First-principles data

r²SCAN run on Al2PAs [P3m1, #156], -1.2% biaxial strain in the (0001) plane finished: strain energy per atom = 3.809 meV/atom, average in-plane normal stress (+ tensile, − compressive) = -2.385 GPa
optPBE-vdW run on B2NAs [P-4m2, #115], +1.6% uniaxial strain along [001] finished: strain energy per atom = 2.941 meV/atom, σ (uniaxial, tension positive) = 6.140 GPa
revTPSS run on PtS [P42/mmc], -0.5% uniaxial strain along [100] finished: strain energy per atom = 0.208 meV/atom, σ (uniaxial, tension positive) = -0.688 GPa
GGA-PBEsol run on Cu2InGaSe4 [I-4], +1% uniaxial strain along [110] finished: strain energy per atom = 0.496 meV/atom, σ (uniaxial, tension positive) = 0.708 GPa